crystal  symmetry  case  theory  result
Rh3Cu  C2/m  neutral Cu vacancy, 32-atom cell  HSE12s  density of states N(E) averaged over approximately EF ± 0.4 eV 0.828 states/eV per atom
Zr2VFe3  #194  Sn_V defect, substitution level 1/6  PBEsol  density of states N(E) averaged over approximately EF ± 0.4 eV 1.086 states/eV per atom; spin polarization near the Fermi level -14.57 %; net spin magnetisation per cell 15.52 μB; largest single-site spin moment (m_max) 1.313 μB